crystal  symmetry  case  theory  remark  quadrupole coupling eQVzz/h of ⁷⁵As [MHz]  net spin on the atom (in its Voronoi cell) [electrons]
zinc-blende GaAs  F-43m  Si on Ga's site next to a vacancy of As, charge +1, spin 1/2, about Cs symmetry, nucleus: As with 1 Si at 2.39 Å and 3 Ga at 2.49 Å, 2.39 Å from the atom with the most spin  DD-PBE0 on HSE06 geometries  this charge is never the stable one  56.5  0.045